Simulation summary

Zr3Ir6Si5 (#59), Mössbauer signal from 193Ir nuclei by r²SCAN => site-averaged isomer shift δIS (rel. to Ir metal) 0.22 mm/s
Y3Ir4Sn4 (#71), Mössbauer signal from 193Ir nuclei by r²SCAN => site-averaged isomer shift δIS (rel. to Ir metal) -0.44 mm/s
Ir5In6 (#71), Mössbauer signal from 193Ir nuclei by r²SCAN => site-averaged isomer shift δIS (rel. to Ir metal) -1.45 mm/s
Ba4YIr3O12 (#12), Mössbauer signal from 193Ir nuclei by r²SCAN => site-averaged isomer shift δIS (rel. to Ir metal) -0.53 mm/s
La6Ir3Au2 (#12), Mössbauer signal from 193Ir nuclei by r²SCAN => site-averaged isomer shift δIS (rel. to Ir metal) 3.64 mm/s
Mo2Co3Ir3 (Pm), 193Ir Mössbauer spectrum by r²SCAN => site-averaged isomer shift δIS (rel. to Ir metal) 1.19 mm/s
La2VIr3P4 (#115), Mössbauer signal from 193Ir nuclei by r²SCAN => site-averaged isomer shift δIS (rel. to Ir metal) 0.15 mm/s
ZrIr2 (#141), Mössbauer signal from 193Ir nuclei by r²SCAN => site-averaged isomer shift δIS (rel. to Ir metal) 0.66 mm/s
La2TiIr3Si4 (#115), Mössbauer signal from 193Ir nuclei by r²SCAN => site-averaged isomer shift δIS (rel. to Ir metal) 0.90 mm/s
ordered Sr0.5Ca0.5Ir (#38), Mössbauer signal from 193Ir nuclei by r²SCAN => site-averaged isomer shift δIS (rel. to Ir metal) 2.66 mm/s
Ca2Rh3Ir3B4 (P2/m), 193Ir Mössbauer spectrum by r²SCAN => site-averaged isomer shift δIS (rel. to Ir metal) -0.06 mm/s
La2Ir3AuSi4 (#115), Mössbauer signal from 193Ir nuclei by r²SCAN => site-averaged isomer shift δIS (rel. to Ir metal) 0.70 mm/s
Ca4Ir3 (#15), Mössbauer signal from 193Ir nuclei by r²SCAN => site-averaged isomer shift δIS (rel. to Ir metal) 2.24 mm/s
Mg4Ir7Si6 (#229), Mössbauer signal from 193Ir nuclei by r²SCAN => site-averaged isomer shift δIS (rel. to Ir metal) 0.00 mm/s
Ir2B (Fdd2), 193Ir Mössbauer spectrum by r²SCAN => site-averaged isomer shift δIS (rel. to Ir metal) -0.45 mm/s
SrIr4Ga6 (#187), Mössbauer signal from 193Ir nuclei by r²SCAN => site-averaged isomer shift δIS (rel. to Ir metal) 0.51 mm/s
Rh4Ir5 (#139), Mössbauer signal from 193Ir nuclei by r²SCAN => site-averaged isomer shift δIS (rel. to Ir metal) 0.39 mm/s
ordered Zr0.5Ti0.5Ir (#63), Mössbauer signal from 193Ir nuclei by r²SCAN => site-averaged isomer shift δIS (rel. to Ir metal) 1.52 mm/s
Mg2Hf2Ir3 (#166), Mössbauer signal from 193Ir nuclei by r²SCAN => site-averaged isomer shift δIS (rel. to Ir metal) 1.14 mm/s
Zr3Ir4 (#148), Mössbauer signal from 193Ir nuclei by r²SCAN => site-averaged isomer shift δIS (rel. to Ir metal) 1.01 mm/s
Ti2FeIr2CuAl2 (P-4m2), 193Ir Mössbauer spectrum by r²SCAN => site-averaged isomer shift δIS (rel. to Ir metal) 1.34 mm/s
Y2Ir3CuP4 (#115), Mössbauer signal from 193Ir nuclei by r²SCAN => site-averaged isomer shift δIS (rel. to Ir metal) 0.33 mm/s
SnIrTe (#4), Mössbauer signal from 193Ir nuclei by r²SCAN => site-averaged isomer shift δIS (rel. to Ir metal) -0.63 mm/s
W5RuIr4 (#123), Mössbauer signal from 193Ir nuclei by r²SCAN => site-averaged isomer shift δIS (rel. to Ir metal) 0.76 mm/s
Y5Ir4Sn (#123), Mössbauer signal from 193Ir nuclei by r²SCAN => site-averaged isomer shift δIS (rel. to Ir metal) 1.40 mm/s
V2MnIr2CuGa2 (P-4m2), 193Ir Mössbauer spectrum by r²SCAN => site-averaged isomer shift δIS (rel. to Ir metal) 0.80 mm/s
CoRh5Ir6 (#71), Mössbauer signal from 193Ir nuclei by r²SCAN => site-averaged isomer shift δIS (rel. to Ir metal) 0.50 mm/s
Ca6Ir7Al16 (#225), Mössbauer signal from 193Ir nuclei by r²SCAN => site-averaged isomer shift δIS (rel. to Ir metal) 0.62 mm/s
MoIr2 (#63), Mössbauer signal from 193Ir nuclei by r²SCAN => site-averaged isomer shift δIS (rel. to Ir metal) 0.65 mm/s
Ba2Ir3AgSn4 (#115), Mössbauer signal from 193Ir nuclei by r²SCAN => site-averaged isomer shift δIS (rel. to Ir metal) 0.05 mm/s
CeIr5 (#191), Mössbauer signal from 193Ir nuclei by r²SCAN => site-averaged isomer shift δIS (rel. to Ir metal) 0.90 mm/s
LaNiIr (#12), Mössbauer signal from 193Ir nuclei by r²SCAN => site-averaged isomer shift δIS (rel. to Ir metal) 1.31 mm/s